Calculated properties

1. 4H-SiC in P63mc, P on C's site next to Ti on Si's site, 4H polytype, charge 0, spin 1/2, on the quasi-cubic site of C and the quasi-cubic site of Si, about Cs symmetry, nucleus: P with 3 Si at 2.15 to 2.16 Å and 1 Ti at 2.36 Å, part of the defect, 2.36 Å from the atom with the most spin: DD-PBE0 on HSE06 geometries (remark: not fully relaxed) local spin population from Voronoi analysis 0.025 electrons
2. alpha-gallium(III) nitride, manganese replacing gallium paired with scandium replacing gallium, charge 0, spin 2, about Cs symmetry, nucleus: Mn with 4 N at 1.92 to 2.04 Å, part of the defect and with the most spin: DD-PBE0 on HSE06 geometries local spin population from Voronoi analysis 3.733 electrons